Calculated properties

| formula | symmetry | functional | result |
|---|---|---|---|
| BaZrV2O8 | P-3m1 | r²SCAN | mass per unit volume 3.791 g/cc; mean nearest-neighbour distance 1.826 Å; cell length a 5.632 Å; unit-cell edge length c 7.312 Å; average of the 6 shortest interatomic distances from the Zr site 2.078 Å |
| Ti3Pb5 | Pmmm, orthorhombic | PBEsol | mass per unit volume 10.60 g/cc; mean nearest-neighbour distance 2.972 Å; cell length a 4.165 Å; b 4.235 Å; unit-cell edge length c 10.47 Å; average of the 12 shortest interatomic distances from the Pb site 3.260 Å |
| NiAuIn3 | P2/m, monoclinic | r²SCAN | mass per unit volume 9.972 g/cc; mean nearest-neighbour distance 2.729 Å; cell length a 5.549 Å; b 4.510 Å; unit-cell edge length c 7.993 Å; angle between the a and c axes of the conventional cell 92.18 deg |
| Li3MgV2Pd18 | I4mm, tetragonal | r²SCAN | mass per unit volume 9.800 g/cc; mean nearest-neighbour distance 2.717 Å; cell length a 5.486 Å; unit-cell edge length c 23.22 Å; average of the 12 shortest interatomic distances from the V site 2.724 Å |
| LaInHgS3 | Cmcm, orthorhombic | PBEsol | mass per unit volume 5.633 g/cc; mean nearest-neighbour distance 2.572 Å; cell length a 4.230 Å; b 14.52 Å; unit-cell edge length c 10.57 Å; mean first-shell distance at the S site 2.915 Å |
| ZnGeO3 | R32, rhombohedral | r²SCAN | mass per unit volume 6.324 g/cc; mean nearest-neighbour distance 1.920 Å; cell length a 5.043 Å; unit-cell edge length c 13.31 Å; average of the 6 shortest interatomic distances from the Ge site 1.917 Å |
| Sn3S4Te2 | P-3m1, trigonal | r2SCAN+rVV10 | mass per unit volume 5.235 g/cc; mean nearest-neighbour distance 2.678 Å; cell length a 3.796 Å; unit-cell edge length c 18.80 Å; mean first-shell distance at the Sn site 2.616 Å |
| SrIn4Ge3 | P4/mmm, tetragonal | r²SCAN | mass per unit volume 6.123 g/cc; mean nearest-neighbour distance 2.905 Å; cell length a 4.507 Å; unit-cell edge length c 10.21 Å; average of the 4 shortest interatomic distances from the In site 2.961 Å |